Calculated properties

## dimer-reconstructed Ge(100)-(2×1) surface with each dimer atom capped by one Cl, etch step (*Ge)2GeCl2 → the surface without it + GeCl2(g) (GeCl2 leaving; once the site has reacted with 1 Cl2), in-plane supercell area: 1.28 nm2
transition-state theory on rev-vdW-DF2//r²SCAN+rVV10 results
remark: r2SCAN+rVV10 missed its lab check on barriers; a lower path may exist; includes the strain of a crowded layer; the products lie above the transition state
lg(k/s⁻¹) for passage over the barrier at 25 °C: 8.0
lg(k/s⁻¹) for passage over the barrier at 250 °C: 10.5
lg(k/s⁻¹) for passage over the barrier at 600 °C: 11.8

## monoclinic HfO2 in P21/c, Ru on Hf's site, charge 0, spin 1, about C1 symmetry, nucleus: O with 1 Ru at 1.95 Å and 2 Hf at 2.07 to 2.09 Å, 1.95 Å from the atom with the most spin
HSE06 hybrid DFT results
¹⁷O A-tensor eigenvalue of smallest magnitude: 0.45 MHz
intermediate-magnitude principal value of the ¹⁷O hyperfine tensor: 4.86 MHz
¹⁷O A-tensor eigenvalue of largest magnitude: -11.5 MHz
A_iso^core(¹⁷O): 1.84 MHz

## thermal ALD of Ru on Ru(0001) from Ru(cod)(CO)3, then chd, doses: 10 Pa for 2 s then 100 Pa for 10 s, with 5 s purges, chd: 1,3-cyclohexadiene, cod: 1,5-cyclooctadiene
a mean-field microkinetic model on RPBE//rev-vdW-DF2 (worse than guessing on published processes) results
remark: this model missed its lab check; the model has no sink for the precursor's carbon, so any that stays limits growth; no growth of Ru, with solid C favoured; that may be false, as this functional puts deposition too far uphill
net per-cycle Ru growth at 100 °C: 0.00 atoms/nm²
net per-cycle Ru growth at 200 °C: 0.00 atoms/nm²
net per-cycle Ru growth at 300 °C: 0.00 atoms/nm²
net per-cycle Ru growth at 400 °C: 0.00 atoms/nm²

## c-boron nitride, C_N center, q = -1
HSE06 hybrid DFT results
onsite force constant Φ_ii of the carbon atom along any direction: 46.8 eV/Å²